amorphous InGaZnO₄ with a low mass density of 5.53 g cm⁻³, In atom (bonded to 5 O; 3.40 Å from the defect) at interstitial H (charge -1; as H on metal; nearest metals Zn at 1.6 Å, Zn at 2.0 Å, Zn at 2.6 Å, Ga at 3.1 Å and Ga at 3.2 Å) / r2SCAN (remark: such values missed their lab check, which had only other elements; a learned potential made the glass; usually not the lowest form at this charge) / C_Q(¹¹⁵In): 118 MHz / EFG asymmetry parameter η: 0.70